r2SCAN run on rhombohedral CoNiSi₄ in #166, uniaxial strain ε = +0.75% along [112̄0] (remark: doubtful: it includes the strain energy of another functional's geometry) finished: E_strained − E_unstrained = 1.823 meV atom⁻¹